At the r²SCAN+rVV10 level, trigonal Ta$_2$CS$_2$ (tantalum carbosulfide) (P3m1, trigonal) shows a density of 9.14 g/cm³, an energy above competing phases of 8 meV/atom, a cohesive energy of 7.20 eV/atom and a states at Fermi level of 0.13 per eV per atom. When V2O3 (R-3c) is measured, the density is 4.87 g/cm³ (293 K). According to r²SCAN+U, monoclinic V$_2$O$_3$ (vanadium(III) oxide) (C2/m, monoclinic) has a density of 3.67 g/cm³ and an energy above competing phases of 160 meV/atom.